## CePtSi2 (space group Cmcm), (001) surface, 4.2 Å film
MACE-MPA-0 (machine-learned potential) results
surface energy γ: 1.12 J m⁻²

## (11-20) FeN2Ta surface (space group P-6m2), 8.8-Å-thick slab
PBE results
surface energy γ: 1.40 J m⁻²

## (001) CdIn2 surface (space group C2/m), 7.6-Å-thick slab
PBE results
remark: doubtful: it includes the strain energy of another functional's geometry
surface energy γ: 0.24 J m⁻²

## (0001) Al2Cu surface (space group P-3m1), 12.4-Å-thick slab
EAM (force field) results
surface energy γ: 1.01 J m⁻²

## ZrPtSi (space group Pnma), (010) surface, 3.9 Å film
PET-OMat-S (machine-learned potential) results
surface energy γ: 2.09 J m⁻²

## (110) AlN surface (space group Fm-3m), 7.2-Å-thick slab
PET-MAD-S 1.6 (machine-learned potential) results
surface energy γ: 3.49 J m⁻²

## YAlGe (space group Cmcm), (100) surface, 8.1 Å film
LDA results
remark: doubtful: it includes the strain energy of another functional's geometry
surface energy γ: 1.38 J m⁻²

## (110) beta-AlNi surface, 16.4-Å-thick slab
EAM (force field) results
surface energy γ: 1.89 J m⁻²